| crystal | symmetry | case | functional | electron effective mass [m₀] |
|---|---|---|---|---|
| PbZnSSe | P3m1 | at 4 GPa | WC | 0.62 |